Calculated properties

Calculations on O at an interstitial site in a-Ga2O3 (at a site where it rests at charge 0 as a peroxide ion, with O bonded to Ga at 1.93 Å, Ga at 1.95 Å, and O bonded to Ga at 1.93 Å) with HSE06 (relaxed in HSE06) (remark: a learned potential made the glass; not checked against measurements, and a related check on crystals missed; one site in one model; includes a lasting rearrangement of the glass) yield a (-/0) acceptor level below the conduction band of 1.29 eV, a (2-/-) double acceptor level below the conduction band of 1.97 eV, a (2-/0) transition level above the valence band of 2.07 eV and a (2-/-) double acceptor level above the valence band of 1.72 eV.